Task: estimate the r²SCAN result for hexagonal Li$_{2}$IrSi$_{3}$ (P6$_{3}$/mmc, no. 194).
Answer: elastic shear modulus 77.4 GPa, elastic modulus (E) 192 GPa, Poisson ratio 0.24, mass density 5.70 g/cm3, bulk modulus (K) 121 GPa and universal anisotropic index 0.21

Q: What does r²SCAN give for orthorhombic Bi$_{2}$BrF$_{5}$ (Immm, no. 71)?
A: The electron effective mass along [001] is 0.21 mₑ, the electron effective mass along the a axis is 1.3 mₑ and the conduction-band effective mass along b is 1.3 mₑ.